* free-standing (001) slab of tetragonal (P42/nmc) HfO<sub>2</sub> with 6 cation layers, hkl in the 3.6 × 3.6 × 5.2 Å cell setting, 2 H<sub>2</sub>O/25 Å² adsorbed on each face: r2SCAN+rVV10 (remark: not checked against measurements; the film left that phase as it relaxed, and what it became depends on the search; sensitive to the arrangement of H) average bond length d<sub>avg</sub> of O coordinated to 2 metal atoms at the surface with higher E<sub>vac</sub> 2.01 Å, mean QTAIM charge of O coordinated by 2 cations at the surface with the higher vacuum level -1.28 e, average bond length d<sub>avg</sub> of O coordinated to 3 metal atoms at the surface with higher E<sub>vac</sub> 2.07 Å, mean QTAIM charge of O coordinated by 3 cations at the surface with the higher vacuum level -1.30 e, avg. bond length of OH bound to 2 cations (higher-E<sub>vac</sub> face) 2.19 Å, average Bader charge of OH bonded to 2 cations on the surface with the higher vacuum level -0.69 e